PET-OMat-S (machine-learned potential) gives a neutral Al vacancy in GaAlN2 (space group P3m1) (36-atom cell, from the pure elements) a formation energy of 9.24 eV.
DFT (LDA) predicts that orthorhombic Mg2AlB6 (magnesium aluminum boride) (space group Cmmm) has a computed band gap of 0.00 eV.
MACE-MPA-0+D3(BJ) (machine-learned potential) predicts that monoclinic La2ScInO6 (lanthanum scandium indium oxide) (space group P21/c) has a shear modulus (Hill average) of 69.92 GPa, a Young's modulus (Hill average) of 182.7 GPa, a highest zone-centre vibration of the computed cell of 613.8 cm⁻¹ and an energy of mixing from LaInO3 and LaScO3 in the Pnma structure of -1.553 meV/atom.
DFT (PBE) predicts that a film, in (100) orientation, of Pt2GeSi (~7 Å thick ({110} of the parent tetragonal lattice), outermost Ge replaced by Zr) has a work function of 3.10 eV.
DFT (PBE) gives the (110) surface of CdHgSe2 (space group Pmn21) (11.4 Å film) an electron affinity of 4.81 eV.
DFT (PBEsol) predicts that Bi(Nb) in trigonal HfNbN2 (hafnium niobium nitride) (space group P-3m1) (1 in every 8 substituted) (remark: doubtful: it includes the strain energy of another functional's geometry) has a substitution energy of 6.57 eV.
DFT (LDA) predicts that the (110) surface plane of body-centered cubic elemental tantalum (9.3 Å thick layer) has a density of states within about 0.2 eV of the Fermi level of 1.278 states/eV per atom.
DFT (PBE) gives alpha-quartz germanium(IV) oxide (space group P3121) a computed band gap of 3.10 eV. Measurements on it find a band gap of 6.6 eV (hexagonal, quartz type).